Calculated properties

Ca4NaS4Si (space group Pban) / r2SCAN meta-GGA / magnetic moment: 0.00 μB per atom
BBa3O3Sb (space group P6_3/mmc) / HSEsol / magnetic moment: 0.00 μB per atom
N15Zr11 (space group C2/m) / r2SCAN meta-GGA / magnetic moment: 0.00 μB per atom
GeHf2O8Pb (space group I-42m) / r2SCAN meta-GGA / magnetic moment: 0.00 μB per atom
Cu2O11Te2W4 (space group Ccce) / r2SCAN meta-GGA / magnetic moment: 0.00 μB per atom
Al7Nb2Zn (space group Amm2) / r2SCAN meta-GGA / magnetic moment: 0.00 μB per atom
La6NbO12 (space group R-3) / DFT (PBEsol) / magnetic moment: 0.05 μB per atom
AgInMg2S4 (space group I-42m) / r²SCAN+rVV10 / magnetic moment: 0.00 μB per atom
TeV7 (space group Pm-3) / r2SCAN meta-GGA / magnetic moment: 0.06 μB per atom
Cd2RuCl6 (space group Pnnm) / r²SCAN+rVV10 / magnetic moment: 0.00 μB per atom
CuZnTiO4 (space group P4122) / HSE06 hybrid DFT / magnetic moment: 0.00 μB per atom
chalcopyrite CdGeP2 / r2SCAN meta-GGA / magnetic moment: 0.00 μB per atom
C14LiO9Ta5Ti16 (space group Cm) / r2SCAN meta-GGA / magnetic moment: 0.00 μB per atom
Ge2PbS14Y6 (space group P3) / r2SCAN meta-GGA / magnetic moment: 0.00 μB per atom
As6Mg4NiRh6 (space group Im-3m) / r2SCAN meta-GGA / magnetic moment: 0.00 μB per atom
AlCa2O6Sb (space group P2_1/c) / r2SCAN meta-GGA / magnetic moment: 0.00 μB per atom